Computed values

At the r²SCAN level, an O atom (bonded to 2 In and 2 Zn; 3.79 Å from the defect) at an O vacancy holding one H (charge -1; as H on metal; the missing O was bonded to 3 In; nearest metals In at 2.1 Å, In at 2.2 Å, In at 2.3 Å, Zn at 3.1 Å and Zn at 3.2 Å) in a-InZnO (In:Zn = 1:1) (remark: such values missed their lab check; a learned potential made the glass; it may ionize in a larger cell; metals trap two of the electrons, and in HSE06 such forms are almost never as stable as charge +1) shows a quadrupole coupling C_Q of ¹⁷O of -1.59 MHz and a field-gradient asymmetry η of 0.23.

According to r²SCAN with semicore states, an O atom (bonded to 4 In at 2.09 to 2.29 Å) in a-InGaO (In:Ga = 3:1) (non-defective cell, melt-quench realization 5) (remark: such values missed their lab check; a learned potential made the glass) has a quadrupole coupling C_Q of ¹⁷O of -1.45 MHz.

At the HSE06 on r²SCAN geometries level, an O atom (neighbours Zn at 1.84 Å (which has 3 O), Zn at 1.89 Å (4 O), In at 2.07 Å (5 O); 2.65 Å from the defect) at an O vacancy (charge 0; the missing O was bonded to 3 In and 1 Zn; nearest metals In at 1.8 Å, In at 2.1 Å, Zn at 2.4 Å, In at 2.4 Å and Ga at 2.9 Å) in amorphous In-Ga-Zn oxide (In:Ga:Zn = 3:1:1) (remark: such values missed their lab check; a learned potential made the glass) shows a quadrupole coupling C_Q of ¹⁷O of 5.35 MHz and a field-gradient asymmetry η of 0.11.

According to LAK on r²SCAN geometries, an O atom (bonded to 3 In and 1 Ga at 1.89 to 2.44 Å) in a-InGaO (In:Ga = 2:1) (non-defective cell, melt-quench realization 6) (remark: such values missed their lab check; a learned potential made the glass) has a quadrupole coupling C_Q of ¹⁷O of -2.64 MHz.

At the r²SCAN level, an O atom (bonded to 2 In and 2 Ga; 3.31 Å from the defect) at an O vacancy (charge 0; the missing O was bonded to 1 In and 2 Ga; nearest metals Ga at 1.5 Å, In at 1.8 Å, Ga at 2.3 Å, Ga at 3.2 Å and Ga at 3.4 Å) in a-InGaO (In:Ga = 1:5) (remark: such values missed their lab check; a learned potential made the glass) shows a quadrupole coupling C_Q of ¹⁷O of 2.19 MHz and a field-gradient asymmetry η of 0.41.

According to HSE06 on r²SCAN geometries, an O atom (bonded to 3 In and 1 Zn; to 2 In and 1 Zn without the defect; 3.07 Å from the defect) at an O vacancy (charge 0; the missing O was bonded to 3 In; nearest metals In at 1.9 Å, In at 2.0 Å, In at 2.5 Å, Zn at 3.0 Å and Zn at 3.1 Å) in a-InZnO (In:Zn = 2:1) (remark: such values missed their lab check; a learned potential made the glass) has a quadrupole coupling C_Q of ¹⁷O of 3.25 MHz.

According to LAK on r²SCAN geometries, an O atom (bonded to 2 In and 1 Ga at 1.85 to 2.19 Å) in amorphous mixed oxide of indium, gallium and zinc in the atomic proportions 2:3:1 (non-defective cell, melt-quench realization 3) (remark: such values missed their lab check; a learned potential made the glass) has a quadrupole coupling C_Q of ¹⁷O of 5.43 MHz.

At the r²SCAN with semicore states level, an O atom (bonded to 4 Zn at 1.94 to 2.00 Å) (the 3rd highest in coupling of 3 such) in a-InZnO (In:Zn = 1:5) (non-defective cell, melt-quench realization 3) (remark: such values missed their lab check; a learned potential made the glass) shows a quadrupole coupling C_Q of ¹⁷O of 1.45 MHz.

At the HSE06 on r²SCAN geometries level, an O atom (bonded to 2 In and 2 Zn; 2.50 Å from the defect) at an O vacancy (charge 0; the missing O was bonded to 2 In and 2 Zn; nearest metals In at 1.5 Å, Zn at 1.8 Å, Zn at 2.2 Å, Ga at 3.0 Å and In at 3.1 Å) in amorphous mixed oxide of indium, gallium and zinc in the atomic proportions 1:1:4 (remark: such values missed their lab check; a learned potential made the glass) shows a quadrupole coupling C_Q of ¹⁷O of -2.87 MHz.

According to r²SCAN with semicore states, an O atom (bonded to 3 Ga at 1.84 to 1.98 Å) in amorphous In-Ga-Zn oxide (In:Ga:Zn = 1:4:1) (defect-free, quenched sample 6) (remark: such values missed their lab check; a learned potential made the glass; the sign means little, as η is near 1) has a quadrupole coupling C_Q of ¹⁷O of -3.83 MHz.

At the LAK on r²SCAN geometries level, an O atom (bonded to 1 Ga and 3 Zn; 2.64 Å from the defect) at an O vacancy holding one H (charge +1; as H on metal; the missing O was bonded to 2 In and 2 Zn; nearest metals Zn at 1.9 Å, Zn at 2.0 Å, In at 2.2 Å, In at 2.4 Å and Ga at 3.3 Å) in amorphous mixed oxide of indium, gallium and zinc in the atomic proportions 5:1:3 (remark: such values missed their lab check; a learned potential made the glass) shows a quadrupole coupling C_Q of ¹⁷O of 3.04 MHz.

At the LAK on r²SCAN geometries level, an O atom (bonded to 2 Ga; 2.53 Å from the defect) at an O vacancy (charge 0; the missing O was bonded to 3 Ga; nearest metals Ga at 1.6 Å, Ga at 1.6 Å, Ga at 2.9 Å, Zn at 3.7 Å and Ga at 3.7 Å) in a-GaZnO (Ga:Zn = 5:1) (remark: such values missed their lab check; a learned potential made the glass) shows a quadrupole coupling C_Q of ¹⁷O of -4.57 MHz.

At the LAK on r²SCAN geometries level, an O atom (bonded to 4 In; 2.55 Å from the defect) at interstitial H (charge -1; as H on metal; nearest metals Zn at 1.7 Å, In at 1.9 Å, In at 2.2 Å, In at 2.8 Å and In at 3.2 Å) in amorphous In-Ga-Zn oxide (In:Ga:Zn = 3:1:2) (remark: such values missed their lab check; a learned potential made the glass; usually not the lowest form at this charge; the sign means little, as η is near 1) shows a quadrupole coupling C_Q of ¹⁷O of 1.12 MHz.

According to LAK on r²SCAN geometries, an O atom (bonded to 3 Ga; 2.75 Å from the defect) at interstitial H (charge -1; as a hydroxyl; nearest metals Zn at 2.5 Å, Ga at 2.6 Å, Ga at 2.6 Å, Zn at 2.7 Å and Zn at 2.9 Å) in a-GaZnO (Ga:Zn = 1:1) (remark: such values missed their lab check; a learned potential made the glass; metals trap two of the electrons) has a quadrupole coupling C_Q of ¹⁷O of 5.43 MHz.

According to LAK on r²SCAN geometries, an O atom (bonded to 4 In; 2.60 Å from the defect) at interstitial H (charge +1; as a hydroxyl; nearest metals Ga at 2.4 Å, In at 2.6 Å, In at 2.8 Å, In at 2.9 Å and Zn at 3.2 Å) in amorphous mixed oxide of indium, gallium and zinc in the atomic proportions 10:1:1 (remark: such values missed their lab check; a learned potential made the glass; includes a lasting rearrangement of the glass) has a quadrupole coupling C_Q of ¹⁷O of -1.19 MHz.

At the r²SCAN level, an O atom (bonded to 1 In, 1 Ga and 2 Zn; 2.22 Å from the defect) at an O vacancy (charge +2; the missing O was bonded to 1 In and 2 Ga; nearest metals Ga at 1.9 Å, Ga at 2.1 Å, In at 2.1 Å, In at 3.3 Å and Ga at 3.5 Å) in amorphous In-Ga-Zn oxide (In:Ga:Zn = 3:2:1) (remark: such values missed their lab check; a learned potential made the glass; includes a lasting rearrangement of the glass) shows a quadrupole coupling C_Q of ¹⁷O of 3.55 MHz and a field-gradient asymmetry η of 0.64.

According to r²SCAN, an O atom (bonded to 1 In, 2 Ga and 1 Zn; 3.39 Å from the defect) at an O vacancy with one H 2.6 Å away (charge -1; as H on metal; the missing O was bonded to 3 In and 1 Zn; the metals nearest to the vacant site are Ga at 1.7 Å, In at 1.7 Å, In at 2.5 Å, In at 2.9 Å and Zn at 3.2 Å) in amorphous In-Ga-Zn oxide (In:Ga:Zn = 4:1:1) (remark: such values missed their lab check; a learned potential made the glass; metals trap two of the electrons, and in HSE06 such forms are almost never as stable as charge +1) has a quadrupole coupling C_Q of ¹⁷O of 1.58 MHz and a field-gradient asymmetry η of 0.14.

At the HSE06 on r²SCAN geometries level, an O atom (bonded to 4 Ga; 3.46 Å from the defect) at interstitial H (charge -1; as H on metal; nearest metals Ga at 1.6 Å, Ga at 1.8 Å, Ga at 2.8 Å, Ga at 2.9 Å and Ga at 3.0 Å) in Ga2O3 in the amorphous phase (remark: such values missed their lab check; a learned potential made the glass; usually not the lowest form at this charge) shows a quadrupole coupling C_Q of ¹⁷O of 3.37 MHz.

At the r²SCAN level, an O atom (bonded to 1 Ga and 2 Zn; to 1 Ga and 3 Zn without the defect; 3.20 Å from the defect) at an O vacancy holding one H (charge +1; as H on metal; the missing O was bonded to 4 Zn; nearest metals Zn at 1.7 Å, Zn at 1.9 Å, Zn at 2.1 Å, Zn at 2.4 Å and Zn at 3.4 Å) in amorphous Ga-Zn oxide (Ga:Zn = 1:2) (remark: such values missed their lab check; a learned potential made the glass) shows a quadrupole coupling C_Q of ¹⁷O of 4.80 MHz and a field-gradient asymmetry η of 0.32.

At the LAK on r²SCAN geometries level, an O atom (bonded to 2 In and 1 Ga at 1.85 to 2.16 Å) in a-InGaO (In:Ga = 1:2) (non-defective cell, melt-quench realization 5) (remark: such values missed their lab check; a learned potential made the glass) shows a quadrupole coupling C_Q of ¹⁷O of 5.62 MHz.

At the r²SCAN level, an O atom (bonded to 2 In and 2 Zn; 2.60 Å from the defect) at an O vacancy (charge 0; the missing O was bonded to 1 In and 2 Ga; nearest metals Ga at 1.5 Å, Ga at 1.8 Å, In at 2.9 Å, In at 2.9 Å and Zn at 3.2 Å) in amorphous mixed oxide of indium, gallium and zinc in the atomic proportions 1:2:1 (remark: such values missed their lab check; a learned potential made the glass) shows a quadrupole coupling C_Q of ¹⁷O of 2.62 MHz and a field-gradient asymmetry η of 0.23.

At the LAK on r²SCAN geometries level, an O atom (bonded to 3 Ga; 3.99 Å from the defect) at interstitial H (charge +1; as a hydroxyl; nearest metals Zn at 2.3 Å, Ga at 2.4 Å, Zn at 2.8 Å, Ga at 3.0 Å and Ga at 3.1 Å) in a-GaZnO (Ga:Zn = 2:1) (remark: such values missed their lab check; a learned potential made the glass) shows a quadrupole coupling C_Q of ¹⁷O of 4.69 MHz.

At the HSE06 on r²SCAN geometries level, an O atom (bonded to 4 Zn; 3.70 Å from the defect) at interstitial H (charge -1; as a hydroxyl; nearest metals Zn at 2.3 Å, Zn at 2.4 Å, Zn at 2.5 Å, Zn at 2.6 Å and In at 2.8 Å) in amorphous mixed oxide of indium, gallium and zinc in the atomic proportions 2:1:3 (remark: such values missed their lab check; a learned potential made the glass; metals trap two of the electrons, and in HSE06 such forms are almost never as stable as charge +1; includes a lasting rearrangement of the glass) shows a quadrupole coupling C_Q of ¹⁷O of 2.38 MHz.

At the LAK on r²SCAN geometries level, an O atom (bonded to 4 In at 2.05 to 2.28 Å) in a-InZnO (In:Zn = 5:1) (non-defective cell, melt-quench realization 6) (remark: such values missed their lab check; a learned potential made the glass) shows a quadrupole coupling C_Q of ¹⁷O of 1.88 MHz.